Simulation summary

r2SCAN run on Ba2SrAg6 in P-31m, neutral Sr-on-Ba antisite, 27-atom cell finished: density of states within about 0.4 eV of the Fermi level = 0.390 states/eV per atom
mBEEF run on Sn4BiTe5 in R-3m finished: density of states within about 0.4 eV of the Fermi level = 0.450 states/eV per atom
HSE12s run on TaVMoRu in P4mm finished: density of states within about 0.4 eV of the Fermi level = 0.306 states/eV per atom
r2SCAN run on La2CuZn4Al3 in P-4m2 finished: density of states within about 0.4 eV of the Fermi level = 0.457 states/eV per atom
LAK run on RhSb3Se3S5 in Cm, #8 finished: density of states within about 0.4 eV of the Fermi level = 0.365 states/eV per atom
LDA run on Ti2Sr2As2OF2 in I4/mmm, #139 finished: density of states within about 0.4 eV of the Fermi level = 0.387 states/eV per atom
r2SCAN run on TiGa intermetallic in P-1, #2 finished: density of states within about 0.4 eV of the Fermi level = 0.723 states/eV per atom
r2SCAN run on VRb2Cl5Br in I4mm, #107, substitutional Ta impurity at the vanadium site, 1 out of 4 (remark: doubtful: the run may have ended in a false, metastable or unconverged electronic or spin state) finished: density of states within about 0.4 eV of the Fermi level = 0.205 states/eV per atom, spin polarisation near the Fermi level = 99.90 %, largest spin moment on one atom = 1.469 μB
MS1 run on MgTiCu4 intermetallic in P4/mmm, #123, neutral Ti vacancy, 24-site supercell finished: density of states within about 0.4 eV of the Fermi level = 0.467 states/eV per atom, spin polarisation near the Fermi level = 9.48 %, largest spin moment on one atom = 0.747 μB
LDA run on Al2PAs in P-1, #2 finished: density of states within about 0.4 eV of the Fermi level = 0.217 states/eV per atom
r2SCAN+rVV10 run on ZrNi2Si2 (zirconium nickel silicide) in I4/mmm, #139, substitutional Mo impurity at the Zr site, 1 out of 5 finished: density of states within about 0.4 eV of the Fermi level = 0.554 states/eV per atom
PBEsol run on La5Ni2Al intermetallic in Fmmm, #69 finished: density of states within about 0.4 eV of the Fermi level = 1.148 states/eV per atom
PBEsol run on Sr2MgRhO6 (strontium magnesium rhodium oxide) in R-3, #148, substitutional Eu impurity at the Sr site, 1 out of 6 (remark: not the ground state; doubtful) finished: density of states within about 0.4 eV of the Fermi level = 0.615 states/eV per atom, spin polarisation near the Fermi level = 30.89 %, net spin moment of the cell = 8.992 μB, largest spin moment on one atom = 6.158 μB
r2SCAN+rVV10+SOC run on Ca2Pd3Al4Ge (calcium palladium aluminum germanide) in P-4m2, #115, substitutional Y impurity at the Ca site, 1 out of 8 finished: density of states within about 0.4 eV of the Fermi level = 0.433 states/eV per atom
MS-B86bl run on Au14CuGe (gold copper germanide) in Amm2, #38, neutral Au vacancy (site 3 of 7), 32-site supercell finished: density of states within about 0.4 eV of the Fermi level = 0.315 states/eV per atom
PBEsol run on Ag2AuSiSe4 in I-42m, #121, substitutional Sb impurity at the Si site, 1 out of 4 finished: density of states within about 0.4 eV of the Fermi level = 0.438 states/eV per atom
r2SCAN run on Ru3Co6Cu5 intermetallic in P3m1, #156, substitutional Ag impurity at the Ru site (site 2 of 3), 11.1% Ag substitution finished: density of states within about 0.4 eV of the Fermi level = 0.768 states/eV per atom, spin polarisation near the Fermi level = -22.03 %, largest spin moment on one atom = 1.939 μB
HSE06 run on Mg2Rh4SnGe in P4/mmm, neutral C interstitial, 32-atom cell finished: density of states within about 0.4 eV of the Fermi level = 0.372 states/eV per atom
PBEsol run on Ca5MgGa2 intermetallic in Fmmm, #69 finished: density of states within about 0.4 eV of the Fermi level = 0.915 states/eV per atom
v2-sregTM run on PoS2 in Fm-3m finished: density of states within about 0.4 eV of the Fermi level = 0.264 states/eV per atom
PBEsol run on Ir8Ag5Rh intermetallic in Amm2, #38 finished: density of states within about 0.4 eV of the Fermi level = 0.897 states/eV per atom, energy of mixing from Ir4Rh3 and Ir4Ag3 in the I4/mmm structure = 63.82 meV/atom
r2SCAN run on Mn2RuZnN in P4/mmm, Mg substituting for Zn, 1 in 8 finished: density of states within about 0.4 eV of the Fermi level = 0.531 states/eV per atom, net spin moment of the cell = 0.001 μB, largest spin moment on one atom = 3.197 μB
r2SCAN run on Ti5Se4 in I4/m, Pb substituting for Ti (7-fold site), 1 in 15 finished: density of states within about 0.4 eV of the Fermi level = 0.676 states/eV per atom
rVV10 run on TlWOBr4 in P-1, #2, substitutional N impurity at the O site, 1 out of 4 finished: density of states within about 0.4 eV of the Fermi level = 0.540 states/eV per atom
LDA run on In3NSb2 in I-4m2, #119, neutral N vacancy, 30-site supercell finished: density of states within about 0.4 eV of the Fermi level = 0.312 states/eV per atom
r2SCAN run on CrTi2ZrN4 (chromium titanium zirconium nitride) in P4/mmm, #123, substitutional Nb impurity at the Zr site, 1 out of 4 finished: density of states within about 0.4 eV of the Fermi level = 0.404 states/eV per atom, spin polarisation near the Fermi level = 5.76 %, largest spin moment on one atom = 2.682 μB
r2SCAN run on Hf4InGa in P4/mcc finished: density of states within about 0.4 eV of the Fermi level = 0.940 states/eV per atom
r2SCAN+SOC run on L12 AlPt3 finished: density of states within about 0.4 eV of the Fermi level = 0.566 states/eV per atom
r2SCAN run on SnGe (tin germanide) in R3m, #160, neutral Ge vacancy (site 3 of 7), 42-site supercell finished: density of states within about 0.4 eV of the Fermi level = 0.188 states/eV per atom
BEEF-vdW run on CaMgPt2Al2 in P-3m1, Zn substituting for Al, 1 in 12 (remark: doubtful) finished: density of states within about 0.4 eV of the Fermi level = 0.390 states/eV per atom
r2SCAN+SOC run on Y6SiAs2Se3 in C2/m, #12, neutral Se on the As site, 36-site supercell finished: density of states within about 0.4 eV of the Fermi level = 0.291 states/eV per atom
PBEsol run on Ti3HfCN3 in Pm-3m, neutral N vacancy, 32-atom cell finished: density of states within about 0.4 eV of the Fermi level = 0.360 states/eV per atom